First-principles data

With HSE06 on r2SCAN+rVV10 geometries, we obtain for antipolar orthorhombic (Pbca) Hf0.5Zr0.5O2 with Al on 6.25% of the cation sites and Cl on 3.12% of the anion sites (stress-free, one quasi-random Hf15Zr15Al2O62Cl2 cell) (remark: not checked against measurements) a highest occupied electronic level measured from that of the polar Pca2_1 structure, with energies lined up at the anions of 0.11 eV and a conduction band minimum relative to that of the polar Pca21 phase (aligned at the anions) of -0.07 eV.
Calculations on tetragonal P42/nmc HfO₂ with Sc substituting 3.12% of the cation sites and H substituting 1.56% of the anion sites (zero pressure, one Hf₃₁ScO₆₃H SQS) with HSE06 on r2SCAN+rVV10 geometries (remark: not checked against measurements) yield a highest occupied electronic level measured from that of the polar Pca2_1 structure, with energies lined up at the anions of 0.11 eV and a conduction band minimum relative to that of the polar Pca21 phase (aligned at the anions) of 0.19 eV.
Calculations on Hf₀.₅Zr₀.₅O₂ with the monoclinic P21/c structure and dual cation substitution by Sc (12.5%) and Mo (6.25%) (zero pressure, one Hf₁₃Zr₁₃Sc₄Mo₂O₆₄ SQS) with HSE06 on r2SCAN+rVV10 geometries (remark: not checked against measurements) yield a highest occupied electronic level measured from that of the polar Pca2_1 structure, with energies lined up at the anions of 0.02 eV and a conduction band minimum relative to that of the polar Pca21 phase (aligned at the anions) of -0.04 eV.
Calculations on tetragonal (P42/nmc) ZrO2 with Y on 6.25% of the cation sites and V on 6.25% of the cation sites (stress-free, one quasi-random Zr28Y2V2O64 cell) with HSE06 on r2SCAN+rVV10 geometries (remark: not checked against measurements) yield a highest occupied electronic level measured from that of the polar Pca2_1 structure, with energies lined up at the anions of -0.09 eV and a conduction band minimum relative to that of the polar Pca21 phase (aligned at the anions) of 0.49 eV.
With HSE06 on r2SCAN+rVV10 geometries, we obtain for Ta/N co-doped o-Hf₀.₅Zr₀.₅O₂ (nonpolar Pbcn, Ta on 12.5% of cation sites, N on 6.25% of anion sites) (zero pressure, one Hf₁₄Zr₁₄Ta₄O₆₀N₄ SQS) (remark: not checked against measurements) a highest occupied electronic level measured from that of the polar Pca2_1 structure, with energies lined up at the anions of -0.12 eV and a conduction band minimum relative to that of the polar Pca21 phase (aligned at the anions) of 0.35 eV.
With HSE06 on r2SCAN+rVV10 geometries, we obtain for Hf₀.₂₅Zr₀.₇₅O₂ with the monoclinic P21/c structure and 3.12% cationic substitution by Si (zero pressure, one Zr₂₄Hf₇SiO₆₄ SQS) (remark: not checked against measurements) a highest occupied electronic level measured from that of the polar Pca2_1 structure, with energies lined up at the anions of 0.06 eV and a conduction band minimum relative to that of the polar Pca21 phase (aligned at the anions) of -0.23 eV.
With HSE06 on r2SCAN+rVV10 geometries, we obtain for anion-site Se-doped P21/c monoclinic HfO₂ at 3.12% of anion sites (unstrained Hf₃₂O₆₂Se₂ supercell) (remark: not checked against measurements) a highest occupied electronic level measured from that of the polar Pca2_1 structure, with energies lined up at the anions of -0.66 eV and a conduction band minimum relative to that of the polar Pca21 phase (aligned at the anions) of -0.11 eV.
Calculations on N,H-codoped tetragonal ZrO₂ (P42/nmc) with anion-site fractions of 1.56% N and 1.56% H (unstrained Zr₃₂O₆₂NH supercell) with HSE06 on r2SCAN+rVV10 geometries (remark: not checked against measurements) yield a highest occupied electronic level measured from that of the polar Pca2_1 structure, with energies lined up at the anions of -0.02 eV and a conduction band minimum relative to that of the polar Pca21 phase (aligned at the anions) of 0.09 eV.
Calculations on tetragonal (P42/nmc) HfO2 with Sr on 3.12% of the cation sites and Mo on 3.12% of the cation sites (stress-free, one quasi-random Hf30SrMoO64 cell) with HSE06 on r2SCAN+rVV10 geometries (remark: not checked against measurements; the tetragonal cell is distorted, and is tetragonal only on average) yield a highest occupied electronic level measured from that of the polar Pca2_1 structure, with energies lined up at the anions of -0.17 eV and a conduction band minimum relative to that of the polar Pca21 phase (aligned at the anions) of 0.47 eV.